Simulation summary

[WO₂F₂(OH)₂]3− in water, doublet state, octahedral geometry
functional: B3LYP-D4/C-PCM with no outer waters
minimum bond length r_min(W–F): 2.109 Å
W–F bond length (max): 2.134 Å
shortest W–oxo bond length: 1.793 Å
longest W–oxo distance: 1.850 Å
W–O(hydroxide) bond distance: 2.077 Å